First-principles data

According to r²SCAN, orthorhombic NiPd₄Ag₂ (space group Cmmm) has a resistivity times mean free path along worst axis of 15.0 ×10⁻¹⁶ Ω m² and a spin polarisation of current of 22 %.